Calculations on rhombohedral Hf2CSb (space group R-3m, No. 166) with r²SCAN yield a resistivity times mean free path along worst axis of 32.2 ×10⁻¹⁶ Ω m². With r²SCAN, we obtain for orthorhombic intermetallic LaRhPd (space group Imma, No. 74) a resistivity times mean free path along worst axis of 18.1 ×10⁻¹⁶ Ω m².